DFT results

DFT-LDA run on InGa2AlSb2As2 [Cm] finished: energy of mixing from InGa2AlSb4 and InGa2AlAs4 in the Cm structure = 11.30 meV/atom